Simulation summary

| Compound | System | Theory | Remark | Segregation energy relative to a substitutional site in bulk Ir (negative = favorable segregation) [eV] |
|---|---|---|---|---|
| Th at the Σ7 (321)[-111] symmetric tilt grain boundary in fcc Ir | substituting on the most compressed Ir site, one solute atom per 0.83 nm² | r²SCAN | this method missed its lab check | -0.01 |